First-principles data

[HSE06 on r²SCAN+rVV10 geometries] zinc and titanium co-doped zinc blende GaN, 8.33 at.% Zn and 8.33 at.% Ti on the cation sublattice, fully relaxed, single Ga40Zn4Ti4N48 SQS (remark: this method missed its lab check): calculated VBM–CBM gap (counting any defect levels) = 2.80 eV
[r²SCAN + a Boltzmann size-effect model] L12 NbRh3, grain-boundary-free, perfectly rough surfaces (p = 0), orientationally averaged (remark: not checked against measurements; its bulk resistivity comes from a calculation that missed its lab check): resistivity at 295 K for a film thickness of 5 nm = 17.7 micro-ohm cm, resistivity at 295 K for a film thickness of 10 nm = 13.3 micro-ohm cm, resistivity at 295 K for a film thickness of 20 nm = 10.9 micro-ohm cm, resistivity at 295 K for a film thickness of 50 nm = 9.39 micro-ohm cm
[RPBE ΔSCF on r²SCAN+rVV10 geometries] clean (110)-oriented NiAl surface, surface Al atom (bonded to 6 Ni and 3 Al, and to F of the adsorbate; 0.2 Å above the adsorbate-free surface's top heavy atom; one of 4 alike) beside intact adsorbed MoF6, areal coverage of 1.08 per square nanometer (remark: its lab check passed, but had no case like this; partly dissociated, with a bond stretched by over 18%; its calibration, in a metal, may not carry over): Al 2p3/2 binding energy (referenced to the Fermi level, calibrated to one measured line) = 72.89 eV
[PBE0-D3(BJ)//ωB97X-D3(BJ)] gas-phase dissociation Si(CH2SiMe3)(OMe)3 → Si(OMe)3 + CH2SiMe3 (remark: not checked against measurements): 0 K bond dissociation energy = 4.06 eV
[transition-state theory on optB88-vdW//r²SCAN+rVV10] methylated amorphous SiO2 with 2.8 Si-CH3/nm² and 1.4 OH/nm² (model of SiOCH), reaction O-H* + Ru(tmm)(CO)3 → O-Ru(CO)3(tmm·H)* (Ru(tmm)(CO)3 = tricarbonyl(trimethylenemethane)ruthenium) at a full inhibitor layer of butyl(dimethylamino)dimethylsilane (bound by SiMe2(nBu)(NMe2) + H* → SiC6H15* + C2H7N; 0.7 per nm²), 1.45 nm² surface unit cell, gas-phase pressure of 10 Pa (remark: not checked against measurements; a higher saddle may lie on the way; an unconfirmed saddle; one patch of a glass that a learned potential made; the product can fall back, so it assumes a further step that takes 1 s; the slab may have a lower form; with estimated vibrations): log10 of the site-normalized net reaction rate in s⁻¹ at 150 °C, with competing channels neglected = -13.2, log10 of the site-normalized net reaction rate in s⁻¹ at 250 °C, with competing channels neglected = -13.4, log10 of the site-normalized net reaction rate in s⁻¹ at 350 °C, with competing channels neglected = -13.4
[PBE0-D3(BJ)//ωB97X-D3(BJ)] gaseous RuMeF2⁺, quintet, cation of: difluoro(methyl)ruthenium (remark: the singlet is spin-contaminated, so the true gap may differ much; a ground state's spin is unsure): ΔE_elec(singlet − quintet) = 0.53 eV
[ωB97M-V//ωB97X-D3(BJ)] gas-phase conversion of SiCl4 to SiCl3NHNH2 via protonolysis by N2H4 with release of HCl: enthalpy of reaction at 298 K = 10.4 kJ/mol, reaction Gibbs free energy (T = 100 °C, p = 1 bar) = 9.0 kJ/mol, reaction Gibbs free energy (T = 200 °C, p = 1 bar) = 8.8 kJ/mol, reaction Gibbs free energy (T = 300 °C, p = 1 bar) = 8.4 kJ/mol, reaction Gibbs free energy (T = 400 °C, p = 1 bar) = 7.9 kJ/mol
[ωB97X-D3(BJ)] gaseous LaMe3⁻, doublet, anion of: trimethyllanthanum: zero-point energy correction = 2.639 eV